DFT results

## Br8C4O4Os3 in No. 2
r2SCAN+rVV10 results
density: 5.19 g/cm³
formation energy with respect to competing phases: -21 meV per atom
energy of cohesion: 4.78 eV per atom

## C3NV4 in No. 221
r²SCAN results
density: 5.93 g/cm³
formation energy with respect to competing phases: 93 meV per atom
energy of cohesion: 6.49 eV per atom
total DOS at the Fermi energy: 0.40 per eV per atom

## MoO3 (molybdic oxide) in No. 6, orbitals: Mo O
r2SCAN+rVV10 results
Mo s fraction of N(E_F) for the isolated layer: 0.0 %
Mo-d fraction of N(E_F) for the isolated layer: 36 %
O s fraction of N(E_F) for the isolated layer: 0.0 %
monolayer O(p) PDOS fraction at E_F: 63 %

## ZrAs2 (zirconium diarsenide) in No. 62
r²SCAN results
net magnetic moment μ: 0.00 μB/atom

## NiS3 in No. 11
GGA-PBE results
density: 2.58 g/cm³
formation energy with respect to competing phases: 100 meV per atom
energy of cohesion: 3.61 eV per atom

## Au3CsO2 in No. 164
r²SCAN results
net magnetic moment μ: 0.00 μB/atom

## B4CoY in No. 74
r²SCAN results
formation enthalpy: -0.50 eV per atom

## Br6Mg2Tl in No. 2
HSE results
calculated band gap: 2.27 eV

## CTa2Te2 in No. 164
GGA-PBE results
volume per atom: 21.1 A^3/atom

## GeNaP in No. 186
r²SCAN results
formation enthalpy: -0.36 eV per atom

## CrMn3O8 in No. 1
r²SCAN results
formation enthalpy: -2.02 eV per atom

## Eu2NO3P in No. 36
r2SCAN+U, with Eu²⁺ and U = 5 eV results
lowest empty 4f level in r2SCAN+U: 11.3 eV
position of the highest occupied 4f level (r2SCAN+U): 0.9 eV

## Cs2MgHg2Te4 in I-42d
GGA-PBE results
calculated band gap: 1.74 eV

## B2BeN4Zn2 in No. 21
a learned potential, on a structure that the potential relaxed and DFT didn't results
V_MLIP (MLIP-relaxed geometry, not DFT-relaxed): 12.62 A^3/atom
MLIP formation energy (MLIP-relaxed structure, no DFT relaxation): -0.600 eV per atom
ML-potential decomposition energy (negative if stable, structure relaxed by the potential and not by DFT): 228 meV per atom

## ReNiOs2 in Cmcm
r²SCAN results
density: 19.54 g/cm³
energy of cohesion: 7.09 eV per atom
total DOS at the Fermi energy: 0.71 per eV per atom

## Cl6KMo in No. 11
r2SCAN+U+rVV10 results
density: 2.58 g/cm³
formation energy with respect to competing phases: 19 meV per atom

## christelite (Cu2Zn3(SO4)2(OH)6·4H2O)
r2SCAN+rVV10 results
density: 3.28 g/cm³
formation energy with respect to competing phases: 2 meV per atom
energy of cohesion: 3.91 eV per atom

## CsF6MoZn in No. 74
GGA-PBE results
largest atom-resolved magnetic moment: 1.67 Bohr magnetons
magnetisation μ_0M: 0.00 T
energy change from FM to the most stable non-FM ordering: -8 meV per magnetic atom

## CoCs2O3 in No. 11
r2SCAN+U results
net magnetic moment μ: 0.00 μB/atom

## AsNiSc in No. 216
GGA-PBE results
formation enthalpy: -0.99 eV per atom

## F12V5 in No. 5
r2SCAN+U results
calculated minimum vertical gap between the valence and conduction bands: 0.37 eV

## MnNi2Sb2V in No. 122, transition: Curie
PBE force theorem, Monte Carlo results
Curie temperature from the magnetic force theorem: 489 K

## Li2Pd in No. 225
optB86b-vdW results
density: 3.78 g/cm³
total DOS at the Fermi energy: 0.159 per eV per atom

## BaCu2Se2 in No. 62
r2SCAN+D3 results
density: 6.62 g/cm³
formation energy with respect to competing phases: 0 meV per atom